Simulation summary

monoclinic HfO2, Mg-on-Hf substitution (MgHf), q = 0, point group C1
functional: HSE06 at r2SCAN's lattice
average distance between the defect Mg atom and 4 neighboring O atoms: 2.068 angstrom
oxygen–oxygen bond distance in the defect centre: 1.460 angstrom

substrate-free Hf0.5Zr0.5O2 film with a thickness of 6 cation layers, cut parallel to the (001) plane of the polar Pca21 crystal, polar axis c, Hf and Zr in alternate planes, 1×2 cell, with 2 × (OH⁻ added on the positive face and H⁺ added on the negative face), doped with 1 Ti for Hf per 53 Å² cell, dopants in the outermost cation layer at the polarization's positive face
functional: one-shot HSE06 on r2SCAN+rVV10 orbitals and geometries
remark: not checked against measurements; sensitive to the arrangement of H; the k-mesh can miss a band edge
IE (positive polar face): 7.54 eV
ionisation potential at the negatively polarised face: 6.68 eV
EA of the positively polarized surface: 2.35 eV
EA (negative polar face): 1.49 eV
calculated band gap (counting any surface states): 5.19 eV